Ge2 In3 La3 Rh1 in P-62m, No. 189 by r2SCAN meta-GGA => stiffness coefficient c11 121 GPa, stiffness coefficient c12 41.7 GPa, stiffness coefficient c13 52.0 GPa, stiffness coefficient c33 137 GPa, stiffness coefficient c44 61.7 GPa
Ba4 N4 U1 in C2/m, No. 12 by r2SCAN+rVV10 => theoretical band gap including spin-orbit coupling 0.00 eV
Ba1 Ir1 Si1 in Cmce, No. 64, Ir-193 Moessbauer spectrometry by r2SCAN meta-GGA => δ(Ir) relative to metallic Ir 0.85 mm/s
CsPaCl14 in P1 by r2SCAN+rVV10 => 5p orbital population per Cs atom (occupied states) 6.0, mean energy of the filled cesium 5p states measured from the valence band edge -6.52 eV, 6d orbital population per Pa atom (occupied states) 2.5, 5f orbital population per Pa atom (occupied states) 1.6, mean energy of the filled protactinium 5f states measured from the valence band edge -1.77 eV, 3p orbital population per Cl atom (occupied states) 5.1
Ba1 Ge1 O6 W1 in P-31c, No. 163 by r2SCAN meta-GGA => Vzz at the Ba nucleus -8.70 ×10²¹ V/m², (Vxx − Vyy)/Vzz at the Ba site 0.00, Ba quadrupolar coupling magnitude 49.6 MHz, highest pure quadrupole resonance frequency of barium 24.8 MHz, Vzz at the Ge nucleus -1.39 ×10²¹ V/m², (Vxx − Vyy)/Vzz at the Ge site 0.00
CdTe in Pmmn by r2SCAN+rVV10 => splitting of the top two valence bands 0.00 eV
YCuGa2 in Cmcm by r2SCAN meta-GGA => reflectance dip wavelength 420 nm, R_min at the reflectivity dip 49 %
V5RhIr4 in P4/mmm by r2SCAN + spin-orbit coupling => orbital contribution to the Rh magnetic moment with spins oriented along the c axis 0.001 μ_B, local orbital moment on Rh for spin quantisation along the a axis 0.007 μ_B
Y2WCrC3 in Cm by r2SCAN meta-GGA => stiffness coefficient c44 67.1 GPa, stiffness coefficient c55 86.3 GPa, stiffness coefficient c66 91.5 GPa, stiffness coefficient c15 -30.2 GPa, stiffness coefficient c25 11.9 GPa, stiffness coefficient c35 10.9 GPa
Rh2ZnGa in Pmma by r2SCAN meta-GGA => volume per atom 13.4 Å³ per atom
Ce5 N6 Y1 in C2/m, No. 12 by r2SCAN meta-GGA => ρ × λ (worst axis) 20.5 ×10⁻¹⁶ Ω m², spin polarisation of the current -57 %
Gd2 Li1 Ru1 in Fm-3m, No. 225 by r2SCAN meta-GGA => Gd-5d N(EF) per eV per Gd atom 0.57, Gd-4f N(EF) per eV per Gd atom 0.011, Ru-4d N(EF) per eV per Ru atom 0.32
Ni1 Pt1 Zn2 in I4/mmm, No. 139 by r2SCAN meta-GGA => Vzz at the Ni nucleus 2.69 ×10²¹ V/m², (Vxx − Vyy)/Vzz at the Ni site 0.00, Ni quadrupolar coupling magnitude 10.5 MHz, highest pure quadrupole resonance frequency of nickel 5.27 MHz, Vzz at the Zn nucleus -2.15 ×10²¹ V/m², (Vxx − Vyy)/Vzz at the Zn site 0.00
As3 O2 Sr6 in I4/mmm, No. 139 by r2SCAN+rVV10 => ρ × λ (worst axis) 192 ×10⁻¹⁶ Ω m²
As2 Ni5 O12 in C2, No. 5 by r2SCAN+U => Vzz at the As nucleus 3.64 ×10²¹ V/m², (Vxx − Vyy)/Vzz at the As site 0.81, As quadrupolar coupling magnitude 27.4 MHz, highest pure quadrupole resonance frequency of arsenic 15.1 MHz
Ag1 Cu1 Hg1 I4 in P222, No. 16 by r2SCAN+rVV10 shifted to the HSE06 gap => theoretical absorption onset relative to the band gap 0.02 eV, direct optical absorption onset E_onset at 10 μm⁻¹ 2.56 eV, linear absorption coefficient (direct transitions, 589 nm) 4.9 per μm, maximum theoretical PV efficiency for a 0.5-micrometer-thick absorber (direct absorption only) 28.0 %